DFT results

TbPd2Ge2 (I4/mmm), (100) surface, 4.2 Å film
functional: GGA-PBEsol
mean distance to the nearest neighbour: 2.525 Å
distance between the film's outermost nuclei: 2.695 Å
shortest distance between two atoms: 2.446 Å

LaYPt2 (Amm2), (010) surface, 11.5 Å film
functional: GGA-PBEsol
surface energy: 1.31 J/m²

MnFeGa2 (P4/mmm), neutral Fe(Mn) center, 32-atom cell, chemical potentials of the pure elements
functional: GGA-PBEsol
formation energy: 0.14 eV

TiCu2 (Cmcm)
functional: GGA-PBEsol
lattice constant a: 7.857 Å
lattice constant b: 4.510 Å
lattice constant c: 4.348 Å
density: 7.542 g/cm³
mean distance to the nearest neighbour: 2.552 Å
shortest distance between two atoms: 2.551 Å

CuAl2-type FeGe2, Rh(Fe) center, site fraction 1/8
functional: PBEsol+DMFT
largest lasting moment of a d shell in the paramagnet: 1.127 μB
largest instantaneous moment of a d shell: 1.951 μB

PtTa2Se6, neutral Pt(Se) center (site 2 of 3) in a sheet, calculated in a cell of 27 atoms
functional: r2SCAN meta-GGA
density of states within about 0.4 eV of the Fermi level: 0.154 states/eV per atom

geikielite (MgTiO3) (R-3), Ga(Mg) center, site fraction 1/8
functional: HSE06 hybrid DFT
remark: doubtful: it includes the strain energy of another functional's geometry
substitution energy: 3.89 eV

Nb15In (Pm-3m), neutral In(Nb) center (site 2 of 4), 32-atom cell, In-rich growth conditions
functional: N12
remark: doubtful: it includes the strain energy of another functional's geometry
formation energy: -0.15 eV

antiperovskite Ti3TlC
functional: MACE-MPA-0 (machine-learned potential)
bulk modulus: 129 GPa

PtS2 (P6_3mc), nanosheet, N = 2 layers
functional: DFT-LDA
cleavage energy: 0.25 J/m²

ZrTi7O4 (P3m1)
functional: SevenNet-l3i5 (machine-learned potential)
volume: 12.7 Å³ per atom

Ba3Sr4O7 (Immm), Se(O) center (site 4 of 4), site fraction 1/14
functional: GGA-PBEsol
substitution energy: 2.55 eV

PuOsB4 (Cmmm), (010) facet, slab thickness = 4.7 Å
functional: optPBE-vdW
remark: not the ground state
net magnetic moment: 0.66 μB per atom

ScIn4GaN6 (P3), Ge substituting for In (site 1 of 2), 1 in 12
functional: r2SCAN meta-GGA
substitution energy: 0.16 eV

ordered AlSiTe0.25Se0.75 (Pm)
functional: r2SCAN+rVV10
hole mass (harmonic mean over directions): 0.410 m_e
shear modulus (Hill average): 22.69 GPa
Young's modulus (Hill average): 56.49 GPa
energy of mixing from AlSiTe and AlSiSe in the R-3m structure: 5.107 meV/atom
Poisson's ratio (Hill average): 0.245

Ti3NbGe8 (C222)
functional: GGA-PBEsol
density of states within about 0.4 eV of the Fermi level: 0.323 states/eV per atom

ZrWCoSi2 (I-4m2)
functional: GGA-PBEsol
density of states within about 0.4 eV of the Fermi level: 0.868 states/eV per atom
spin polarisation near the Fermi level: -19.37 %
largest spin moment on one atom: 0.861 μB

Ba2TiSnO6 (Fm-3m), substitutional vanadium impurity at the Sn site, site fraction 1/4
functional: HSE06 hybrid DFT
remark: doubtful
calculated widest gap near the Fermi level: 2.764 eV

CdZn2Se3 (Cc), I(Se) center (site 3 of 3), site fraction 1/18
functional: DFT-LDA
calculated widest gap near the Fermi level: 0.657 eV
calculated gap between filled and empty levels: 0.000 eV

Y6Si2SbTe3 (P-1), Ge(Si) center, site fraction 1/6
functional: HSE06 hybrid DFT
remark: doubtful: it includes the strain energy of another functional's geometry
substitution energy: -0.39 eV

InGa4Al2As7 (R3m), neutral Al(As) center (site 1 of 7), 42-atom cell, chemical potentials of the pure elements
functional: GGA-PBEsol
remark: doubtful
formation energy: 2.26 eV

Y8Te (P-62m), Lu(Y) center (12-fold site), site fraction 1/24
functional: HSE06 hybrid DFT
substitution energy: 0.10 eV

YPd2Ga (Pnma), (110) facet, slab thickness = 7.6 Å
functional: r2SCAN+SOC
remark: doubtful: it includes the strain energy of another functional's geometry
surface energy: 1.32 J/m²

TiRhCo4 (F-43m), neutral v(Rh) center, calculated in a cell of 24 atoms
functional: GGA-PBEsol
remark: doubtful
density of states within about 0.4 eV of the Fermi level: 1.265 states/eV per atom
spin polarisation near the Fermi level: -50.92 %
net spin moment of the cell: 23.07 μB
largest spin moment on one atom: 1.530 μB

V2O3 (C2/m), (100) surface, 9.9 Å film
functional: r2SCAN meta-GGA
work function: 4.91 eV
measured: V2O3 (R-3c): work function = 4.9 eV (photoemission spectroscopy)

Mg6YTi (P4/mmm), neutral Ti(Y) center, calculated in a cell of 32 atoms
functional: SOGGA
density of states within about 0.4 eV of the Fermi level: 0.891 states/eV per atom
spin polarisation near the Fermi level: 2.07 %
net spin moment of the cell: 5.582 μB
largest spin moment on one atom: 1.083 μB

Ba6NO3F2 (C2/m), (010) facet, slab thickness = 11.7 Å
functional: HSE06 hybrid DFT
density of states within about 0.2 eV of the Fermi level: 0.305 states/eV per atom

Pb3Sn2SSe4 (I4/mmm)
functional: optB88-vdW
remark: doubtful: it includes the strain energy of another functional's geometry
formation energy: -0.58 eV per atom

La3CoBi (I4/mcm), (100) facet, slab thickness = 14.9 Å
functional: TASK
work function: 1.21 eV

MgBe2N2 (P-3m1), (10-11) facet, slab thickness = 13.6 Å
functional: TASK
ionization potential: 3.72 eV

Ga7P4Sb3 (Cm), neutral Sb-on-P antisite (site 3 of 4), 42-atom cell
functional: HSE06 hybrid DFT
calculated widest gap near the Fermi level: 0.208 eV
calculated gap between filled and empty levels: 0.208 eV

WVS3Se (P3m1)
functional: rVV10
density of states within about 0.4 eV of the Fermi level: 0.272 states/eV per atom
spin polarisation near the Fermi level: -33.43 %
largest spin moment on one atom: 0.797 μB